Calculated properties

Dy₃PbB in Pm3̄m, gap: HSE06, wavelength: 384, period: 106, width: 32, height: 158 / Meep, on r2SCAN / wire-grid polarizer extinction ratio at 384 nm 46.6 dB / wire-grid transmittance T at λ = 384 nm 60 %